r²SCAN+rVV10 predicts that Zn$_{7}$GeF$_{16}$ [Pm] has a magnetic moment of 0.00 μB/atom. r²SCAN+rVV10 predicts that KScTeS [R3m] has a formation energy from the elements of -1.73 eV/atom. r²SCAN gives Hf3CuHgB5 [P-3m1] a magnetic moment of 0.00 μB/atom. r²SCAN+rVV10 predicts that NaSi2(AsO4)3 [R-3] has a shear modulus G of 67 GPa and a Young's modulus of 161 GPa. r²SCAN predicts that TlV$_{8}$Se$_{14}$S$_{2}$ [Pm] has a formation energy from the elements of -0.85 eV/atom. derived from HSE06, and from the study of self-trapping (r²SCAN+rVV10, with the carrier's self-interaction removed), with any spin-orbit correction predicts that Cs$_{3}$NaMg$_{4}$Te$_{4}$Cl$_{4}$ [P$\bar{4}$3m] has a calculated conduction band minimum relative to the small hole polaron level, with any spin-orbit correction to E$_{g}$ of 1.94 eV. r²SCAN gives a (011) slab of Sm$_{4}$Re$_{3}$Al$_{5}$ [P2$_{1}$/m] a specific surface energy of 1.48 J m-2. r²SCAN gives AuTaS$_{3}$ [Cmcm] a theoretical density of 8.47 g/cm³, a decomposition energy ΔE$_{d}$ (compound minus competing phases) of 42 meV per atom and a cohesive energy (E$_{coh}$) of 4.78 eV/atom. r²SCAN gives a (100) slab of Ca$_{2}$NiSi$_{3}$ [C222$_{1}$] (NSP calculation) a specific surface energy of 1.02 J m-2. r²SCAN gives RbTl$_{3}$Cr$_{2}$V$_{2}$Cl$_{10}$F$_{2}$ [P1] (remark: the magnetic order is undecided) a magnetic moment of 0.00 μB/atom. r²SCAN+rVV10 gives Ga$_{5}$Al$_{3}$F$_{22}$ [P1] a V/N of 11.6 Å³/atom. r²SCAN gives LiZrCu4 [F-43m] a theoretical density of 7.08 g/cm³, a decomposition energy ΔE$_{d}$ (compound minus competing phases) of 36 meV per atom, a cohesive energy (E$_{coh}$) of 3.91 eV/atom and a DOS at the Fermi level of 0.60 per eV per atom. r²SCAN predicts that an interstitial helium atom (He$_\text{i}$) in Nb$_{4}$ZnC$_{3}$ [P6$_{3}$/mmc] has a He binding energy (one added atom) of -1.14 eV, an excess volume of the cell with one added He atom over the pristine cell of 7.0 Å³ and a ΔM$_{tot}$ of the cell on adding one He atom of 0.00 μB. HSE06+D3 predicts that CuIn$_{4}$SbF$_{20}$ [P$\bar{1}$] (remark: the magnetic order is undecided) has a largest local moment of 1.33 μB and an energy by which FM order is favored over the best competing order of 0.0 meV per magnetic atom. r²SCAN+U+rVV10 predicts that Cu$_{3}$Mn$_{2}$TaO$_{6}$ [C2/m] has a shear modulus G of 36 GPa and a Young's modulus of 100 GPa. r²SCAN gives Mn$_{5}$RhIr$_{4}$Pd [P4/mmm] a V/N of 13.7 Å³/atom. r²SCAN gives Ni$_{8}$Zn$_{3}$Si$_{13}$ [F$\bar{4}$3m] a shear modulus G of 65 GPa and a Young's modulus of 173 GPa. r²SCAN predicts that HfTaV2ReOs [Cm] has a shear modulus G of 91 GPa and a Young's modulus of 244 GPa. HSE06 predicts that GaAl$_{2}$Sb$_{3}$ [Cc] has a calculated lowest direct bandgap of 1.58 eV and a calculated band gap including spin-orbit coupling of 1.36 eV. r²SCAN predicts that K$_{15}$In$_{7}$Ir$_{8}$O$_{30}$ [C2/m] has a magnetic moment of 0.00 μB/atom. optB86b-vdW predicts that CsLiAl4Sb2Te4 [I-4m2] has a calculated VBM–CBM gap of 1.06 eV. r²SCAN+U gives Mg4Mo2O9 [C2/c] a bulk modulus K of 156 GPa. r²SCAN predicts that hafnium zirconate [C2/m] has a theoretical density of 6.29 g/cm³, a decomposition energy ΔE$_{d}$ (compound minus competing phases) of 86 meV per atom and a cohesive energy (E$_{coh}$) of 7.59 eV/atom. r²SCAN+rVV10 predicts that BaPt [P6$_{3}$/mmc] has a shear modulus G of 20 GPa and a Young's modulus of 53 GPa. r²SCAN predicts that SrNdAlGeO$_{6}$ [P2$_{1}$/m] (remark: 4f levels left out) has a calculated VBM–CBM gap of 4.38 eV. r²SCAN predicts that a (10$\bar{1}$) slab of HgCd$_{3}$Nb$_{4}$O$_{14}$ [C2] (remark: may be polar) has a specific surface energy of 1.72 J m-2. r²SCAN predicts that Pt$_{2}$AlO$_{6}$ [P4$_{2}$/mnm] (remark: the magnetic order is undecided) has a largest local moment of 0.11 μB, a μ$_{0M}$ of 0.09 T, a magnitude of the spin polarisation P at the Fermi energy of 5 % and an energy by which FM order is favored over the best competing order of 2.7 meV per magnetic atom. r²SCAN gives ScTiRh$_{2}$SbTe [P$\bar{4}$m2] a shear modulus G of 56 GPa and a Young's modulus of 147 GPa. r²SCAN gives a (131) slab of W$_{4}$BeB$_{4}$ [Cmcm] a specific surface energy of 2.45 J m-2. the study of doping limits (r²SCAN, against HSE06's band edges) gives PtPdCd2Sm4O12 [No. 14] an n-type Fermi-level pinning position below the conduction band edge of 0.79 eV, a VBM-referenced Fermi energy at the hole-doping limit of 0.50 eV and a lesser of the p-type doping limit above E$_{V}$ and the n-type doping limit below E$_{C}$ of 0.50 eV. r²SCAN predicts that Hf$_{3}$V$_{6}$C$_{8}$ [P$\bar{3}$1m] (NSP calculation) has a bulk modulus K of 236 GPa. r²SCAN+rVV10 predicts that Ca$_{3}$HfP$_{2}$Se$_{2}$ [R$\bar{3}$m] has a V/N of 23.0 Å³/atom.